compound; case; theory; remark; isotropic HFCC of ²⁹Si [MHz]; silicon-29 dipolar hyperfine coupling constant (A∥ − A_iso)/2 [MHz]
diamond cubic Si; (V_Si + In_Si) complex, charge -1, spin 1, about D3d symmetry, nucleus: Si with 4 Si at 2.36 to 2.38 Å, 3.94 Å from the atom with the most spin, mean of 6 alike; r2SCAN on HSE06 geometries; the isotropic part lacks core polarization; -6.05; -0.92